Compound & Symmetry & Theory & rms vibrational amplitude of Ti in the a direction at 298 K [Å] & rms displacement of Ti along the b axis at 298 K [Å] & rms thermal displacement of Ti atoms parallel to c at 298 K [Å] & rms vibrational amplitude of S in the a direction at 298 K [Å] & rms displacement of S along the b axis at 298 K [Å] & rms thermal displacement of S atoms parallel to c at 298 K [Å] \\
\hline
NiCrTiS$_4$ & No. 74 & r2SCAN & 0.110 & 0.088 & 0.100 & 0.080 & 0.078 & 0.084 \\